First-principles data

Compound & Symmetry & Theory & net magnetization [μ_B/atom] \\
\hline
cadmium cobalt chloride (CdCoCl$_4$) & C2/m & r²SCAN+U+rVV10 & 0.00 \\
Ba2Ir3O9 & I23 & r2SCAN meta-GGA & 0.00 \\